| formula | symmetry | system | theory | remark | result |
|---|---|---|---|---|---|
| clean Ge(111)-(2×2) adatom reconstruction | - | reaction SnH4(g) → SnH3* + H* (dissociative adsorption; SnH3 goes to the Ge rest atom and H to the Ge adatom) at an adatom and the nearest rest atom (bare Ge and bare Ge), 1.66 nm² cell | transition-state theory on RPBE//r²SCAN+rVV10 | r2SCAN+rVV10 missed its lab check on barriers; a barrierless path may exist; a lower path may exist | base-10 logarithm of the per-site rate (s⁻¹, per free site) of barrier crossing from the gas at 1 Torr and 300 °C -4.8; base-10 logarithm of the per-site rate (s⁻¹, per free site) of barrier crossing from the gas at 1 Torr and 400 °C -3.8; base-10 logarithm of the per-site rate (s⁻¹, per free site) of barrier crossing from the gas at 1 Torr and 500 °C -3.0 |
| pristine Si0.5Ge0.5(100) with buckled dimers in a p(2×2) arrangement | - | surface Ge atom (bonded to 2 Si and Ge, and to S of the adsorbate; 0.5 Å below the adsorbate-free surface's top heavy atom) beside reacted SF6 (split into F3S (on Ge), F (on Ge) and 2 × F (on Si)), coverage 0.82 per nm² | HSE06 ΔSCF on r²SCAN+rVV10 geometries | its lab check passed, but had no case like this; one random arrangement of the alloy; a 3p hole stands in for the 3d one; other products may be lower | Ge 3d5/2 core-level binding energy (CLBE, from the surface's pre-adsorption vacuum level, aligned to one measured peak) 34.53 eV; Ge 3d5/2 BE shift from the substrate signal 0.59 eV |
| HCOOH* dissociation to HCOO* + H* on F/Ru(0001) with 11.8 F atoms/nm² | - | 1.02 nm² cell | RPBE//rev-vdW-DF2 | - | activation barrier relative to the adsorbed reactant 2.11 eV; activation energy of the reverse reaction from the separately adsorbed products 0.60 eV; transition-state energy relative to the gas-phase reactant 1.62 eV; ΔETS relative to the clean surface (gas-phase reference for both) 1.42 eV |
| reaction Mo(PhMe)2(g) + 3 H2(g) → Mo(s) + PhMe(g) + 7/2 C2H4(g) | - | - | r²SCAN+rVV10//rev-vdW-DF2 | this method missed its lab check, putting depositions too far uphill | ΔE_elec of reaction -0.07 eV; free energy change of the reaction at 200 °C, 1 bar of each gas -0.82 eV; free energy change of the reaction at 300 °C, 1 bar of each gas -1.05 eV; free energy change of the reaction at 400 °C, 1 bar of each gas -1.26 eV |
| an extra Fe atom in hydrogenated amorphous silicon nitride (SiN:H) with 20% H | - | charge 0, mean over cells' lowest sites | DFT (r2SCAN) | the glass is a bond-switching model; the guest binds to a flaw of the glass in some cells | Bader effective charge of Fe, positive for electron loss 1.02 e; net magnetic moment (spin) 3.5 μ_B |
| 3C-SiC | F-43m | gallium on the carbon site (GaC), charge +1, 2 unpaired electrons | DFT (r2SCAN) | rough, as its electronic state depends on the k-points | Ga off-centering distance d_off 0.06 Å |
| otherwise clean InN(10-10) | - | reaction H* + H* → H2(g) (recombinative desorption) at two bonded surface atoms (In-H and N-H), 1.61 nm² cell | r²SCAN+rVV10 | - | d(H–H) at the TS (bond formed) 0.91 Å; transition-state interatomic distance of the In–H bond broken in the reaction 2.18 Å; transition-state interatomic distance of the N–H bond broken in the reaction 1.55 Å; lower bound on the imaginary vibrational wavenumber of the transition state 1105 cm⁻¹ |
| Ga3AlP4 | P-43m | Re on Al's site, an ordered alloy | DFT (r2SCAN) | - | Bader charge of the Re atom in charge state +2 0.73 e; Bader charge of the Re atom in charge state +1 0.65 e; Bader charge of the Re atom in charge state 0 0.56 e; Bader charge of the Re atom in charge state -1 0.46 e |
| gas-phase abstraction Ni(Me-amd)2 + OH → Ni(CH3NC(CH2)NCH3)(Me-amd) + H2O | - | Me-amd: N,N'-dimethylacetamidinate | ωB97X-D3(BJ) | - | entropy of activation at 298 K and 1 bar (doublet pathway, from separated reactants) -185.0 J/(mol K); zero-point vibrational energy contribution to the enthalpy of activation from separated reactants along the doublet path 5.5 kJ/mol |
| BCl3 + GeH2 → BCl2GeH2Cl (insertion, gas phase) | - | - | r²SCAN-D4//ωB97X-D3(BJ) | - | 298 K reaction enthalpy -159.9 kJ/mol |
| bixbyite In2O3 | - | cobalt on the indium site (CoIn), on the In site with 6 O neighbours at a mean 2.18 Å, net spin 4 μB at charge 0 and 3 μB at charge -1 | r²SCAN + one-dimensional multiphonon theory with HSE06 coupling | the spin is unsure; a lower electronic state was found; the carrier changes its orbital on the way; a real capture probably passes through an excited state; one charge would lose its carrier to a band; the host also self-traps holes; from an extrapolated curve; other routes probably dominate; such values missed their lab check badly, and real capture can be far faster | direct MPE hole capture cross section at 300 K (initial charge -1) 1.5e-16 cm² |
| zircon-type HfSiO4 | - | interstitial platinum (Pt(i)), in the growth that favours it most, with chemical potentials relative to the elements of 0 eV for Pt | r²SCAN with HSE06 band edges | a lower state may be missing; not checked against measurements | defect formation energy of the -4 charge state for EF at the valence band edge 29.74 eV; defect formation energy at mid-gap 6.59 eV |
| wurtzite-type AlN with yttrium on 25% of the cation sites, segregated to every second (0001) plane | - | stress-free, Al36Y12N48 cell, uniform polarization reversal through the layered hexagonal structure | r²SCAN+rVV10 | - | spontaneous polarization Ps (half the switched charge along c) 116.9 μC cm⁻²; mean anion displacement relative to the cations 1.200 Å; anion effective charge Z_eff averaged over its displacement -2.94 e |
| OH-covered Rh(100) | - | 1.16 nm² cell | r²SCAN+rVV10//rev-vdW-DF2 | lies above a mixture of thinner and denser layers in rev-vdW-DF2 | E_form per adsorbate (mean, 5.2 nm⁻², reference states H2O(g), H2(g)) -0.65 eV; E_form per adsorbate (mean, 8.6 nm⁻², reference states H2O(g), H2(g)) -0.53 eV |
| B at interstitial positions of the Σ5 (310)[001] symmetric tilt grain boundary in fcc Cu | - | one B atom per 0.20 nm² of boundary, pulled along its normal at 0 K with the lateral lattice held, 40-site bicrystal 3.6 Å across at its narrowest with boundaries 12 Å apart, strain counted from the clean bicrystal's length, tension positive | DFT (r2SCAN) | not fully relaxed | normal stress at 19.5% strain 12.9 GPa; normal stress at 21% strain 13.1 GPa; normal stress at 24% strain 12.2 GPa; normal stress at 27% strain 11.9 GPa |
| a single Cr adatom on Nb(110) | - | - | DFT (PBEsol) | the same calculation in r2SCAN+rVV10 missed its lab check on metal adatoms | atomic adsorption energy with respect to the isolated atom (negative means binding) -3.146 eV |
| (001) facet of monoclinic HfO2 hydroxylated to 7.6 bridging OH sites per nm² | - | band of the Mo-O stretch of O bonded to Hf and Mo (one mode per cell) at the reacting site before the step O-H* + O-MoO2Cl* → (O)2MoO2* + HCl (earlier: MoO2Cl2 binds at O-H and loses Cl as HCl), 1.1 nm² cell | DFT (PBEsol) | not checked against measurements; rough, from few k-points | total in-plane IR intensity per cell (both components added) 350 km/mol |
| zinc blende Al0.75Sc0.25N with C on 4.17% of the anion sites and O on 4.17% of the anion sites | - | stress-free, one quasi-random Al36Sc12C2N44O2 cell | HSE06 on r²SCAN+rVV10 geometries | not checked against measurements | relative energy with respect to the wurtzite phase 120.3 meV per formula unit |
| InAlP2 (P-4m2) with a substitutional Cd concentration of 3.4×10²⁰/cm³ (3.12% of In lattice sites) | - | ordered alloy, periodic array of neutral dopants, at the undoped r2SCAN lattice, no spin-orbit coupling | TASK on r²SCAN geometries | not checked against measurements | EV(doped) − EV(undoped) with the host cores aligned 0.076 eV; remaining spectral weight at the top of the valence band 88 %; Cd character at the top of the valence band 3.5 %; ΔEC on doping (host-core aligned) 0.030 eV; CBM spectral weight 99 %; Cd-projected weight of the conduction-band edge 0.6 % |
| SiCl3OH* dissociating to SiCl3* + OH* on Mo/Si-terminated tetragonal MoSi2 (110) | - | - | optB88-vdW//rev-vdW-DF2 | the same calculation in rev-vdW-DF2 missed its lab check | activation barrier relative to the adsorbed reactant 0.92 eV; transition-state energy relative to the gas-phase reactant -0.84 eV |
| bare α-quartz SiO2(0001) reconstructed with surface Si-O-Si bridges | - | band of the Si-N stretch of N bonded to two C and Si (mixed with the symmetric N-C stretch of CH3 bonded to N; motion of the slab's own bonds; one mode per cell) at the reacting site after the step SiMe3(NMe2) → SiMe3* + NMe2*, 1.4 nm² cell | DFT (PBEsol) | such values missed their lab check in r2SCAN+rVV10; the product may have lower forms; less sure, as it couples to atoms that were held | harmonic frequency ω 686 cm⁻¹ |
| gas-phase ligand exchange between TiH3Cl and AlH3 to form TiH4 and AlH2Cl | - | - | ωB97M-V//ωB97X-D3(BJ) | not checked against measurements | 298 K reaction enthalpy 46.5 kJ/mol; reaction Gibbs free energy (T = 100 °C, p = 1 bar) 47.1 kJ/mol; reaction Gibbs free energy (T = 200 °C, p = 1 bar) 47.2 kJ/mol; reaction Gibbs free energy (T = 300 °C, p = 1 bar) 47.4 kJ/mol; reaction Gibbs free energy (T = 400 °C, p = 1 bar) 47.5 kJ/mol |
| wurtzite GaN | P6_3mc | vacancy-iron pair (VGa–FeGa), net spin 5 μB at charge -1 and 6 μB at charge -2 | DFT (r2SCAN) | may be a broken-symmetry spin state; the spin is unsure; a lower electronic state was found; such values missed their lab check | luminescence band width at 0 K for capture of a hole by the defect with charge -2 0.34 eV |
| prereaction complex for gas-phase formation of W(CH3O)2Cl3 and HCl from W(CH3O)Cl4 and CH3OH by protonolysis | - | doublet | PBE0-D3(BJ)//ωB97X-D3(BJ) | not checked against measurements; strong spin-orbit coupling is left out | relative enthalpy at 298 K (vs. separated reactants) -84.8 kJ/mol |